1. Nb-doped Σ11 (332)[1-10] symmetric tilt grain boundary in bcc Mo, one solute atom per 0.93 nm²: r²SCAN (remark: this method missed its lab check) segregation energy at the most stable site, relative to a substitutional site in bulk Mo (negative = favorable segregation) -0.22 eV